Computed values

formula; space group; functional; highest spin moment of any atom [Bohr magnetons]
trigonal Ba₅Mn₅O₁₄; P-3m1; PBE+U; 3.560